Calculated properties

Crystal & Symmetry & Case & experiment & Functional & Theoretical smallest direct gap [eV] \\
\hline
MgO6Zn5 & No. 156 & - & - & WC & 0.918 \\
ordered W0.5Mo0.5Se2 & - & nanosheet, lattice fixed to that of WMoS4 & - & DFT-PBEsol & 1.409 \\
ordered MoS0.25Se1.75 & No. 6 & +1.5% biaxial strain parallel to (001) & - & DFT-r2SCAN & 1.220 \\
O7WZn4 & No. 216 & (111) biaxial strain, ε∥ = +2%, ε⊥ = 0 & - & HSE06@PBE & 4.562 \\
2H-CSi & - & - & CSi (3C, F-43m): smallest direct gap = 6.0 eV (298 K) & PBE0@PBE & 5.685 \\
CaPbF4 & R-3m & -2% biaxial strain in the (0001) plane & - & DFT-PBEsol & 4.813 \\
tetragonal O2Zr & - & uniaxial strain ε = +1% along [100] & O2Zr (tetragonal, P42/nmc): smallest direct gap = 5.87 eV (film, nanostructure, 5 nm layers in Al2O3 nanolaminate, Al2O3 absorption subtracted, optical transmission and reflection) & HSE06@PBE & 6.144 \\
B2NP & No. 156 & - & - & DFT-HSE06 & 1.953 \\